First-principles data

Task: estimate the r2SCAN+rVV10 result for tetragonal Sb₄AlNAs₄ (space group No. 82) (remark: doubtful: it includes the strain energy of another functional's geometry).
Answer: formation energy 0.19 eV atom⁻¹

Q: What does AM05 give for VCoSi (space group F-43m)?
A: The formation energy is -0.63 eV atom⁻¹.

Q: What does HSE06 give for tetragonal Li₂HfZn₂In (space group No. 139)?
A: The formation energy is -0.19 eV atom⁻¹.

Q: What does r2SCAN+SOC give for hexagonal BaCdSn (space group No. 194)?
A: The formation energy is -0.67 eV atom⁻¹.

Q: What does BEEF-vdW give for TiNiB (space group Cmcm) (remark: doubtful: it includes the strain energy of another functional's geometry)?
A: The formation energy is -0.68 eV atom⁻¹.

Task: estimate the vdW-DF-cx result for hexagonal TaIrAl (space group No. 189) (remark: doubtful: it includes the strain energy of another functional's geometry).
Answer: formation energy -0.66 eV atom⁻¹

Q: What does r2SCAN+rVV10 give for tetragonal MoCu₄Al₃ (space group No. 123)?
A: The formation energy is -0.08 eV atom⁻¹.

Q: What does r2SCAN give for monoclinic VCrTi₂Ta₂C₆ (space group No. 5) (remark: doubtful)?
A: The formation energy is -0.70 eV atom⁻¹.

Task: estimate the HSE06 result for ZrVW2 (space group P4/mmm).
Answer: formation energy 0.19 eV atom⁻¹

Q: What does GAM give for cubic perovskite strontium germanate?
A: The formation energy is -1.90 eV atom⁻¹.

Q: What does optB86b-vdW give for Ta3Pt4 (space group I4/mmm) (remark: doubtful: it includes the strain energy of another functional's geometry)?
A: The formation energy is -0.67 eV atom⁻¹.

Task: estimate the HSE06 result for Ga3AlN4 (space group Pm) (remark: doubtful).
Answer: formation energy -0.79 eV atom⁻¹